Calculated properties

## triclinic Sr₂Se₃ [P1̄]
derived from diffusion Monte Carlo on cohesion (with LDA's fixed nodes) and from the RPA on formation and cohesion (on r2SCAN's orbitals) results
shortfall of the RPA's cohesive energy: 0.22 eV per atom